Formula & Symmetry & System & Functional & Remark & Result \\
\hline
SrRhSi & P4/nmm & - & DFT (PBEsol) & - & density 5.163 g/cm³; mean distance to the nearest neighbour 2.649 Å; lattice constant a 4.059 Å; lattice constant c 8.536 Å; mean distance from the Sr site to its 14 nearest neighbours 3.615 Å \\
Ba₂BiI & R3̄m & - & PET-OMAD-S (machine-learned potential) & - & volume 45.0 Å³ per atom \\
Ta₇Mo & Cmmm & -2.4% (010) biaxial strain, out-of-plane dimension fixed & hybrid DFT (HSE06) & - & density of states within about 0.2 eV of the Fermi level 0.929 states/eV per atom; energy relative to the unstrained cell 31.23 meV/atom; mean in-plane stress, positive in tension -12.89 GPa \\
HfVI₆ & C2/m & - & mBEEF & - & calculated band gap 1.48 eV \\
Tl₃TaSe₄ & I4̄3m & - & WC & - & calculated smallest direct gap 1.955 eV \\
In₃Al₂As₃Sb₂ & R3m & - & DFT (r2SCAN) & without LO-TO splitting & top optical phonon 359 cm⁻¹ \\
Ga₃Al₂N₄P & Cm & +1% (010) biaxial strain & DFT (r2SCAN) & - & calculated band gap 0.57 eV \\
Na₄KH₅ & R3̄m & - & PET-OMAD-S (machine-learned potential) & - & elastic constant C44 17.80 GPa; Poisson's ratio (Hill average) 0.168; longitudinal speed of sound in a polycrystal 5.169 km/s; transverse speed of sound in a polycrystal 3.267 km/s; elastic Debye temperature 431.8 K \\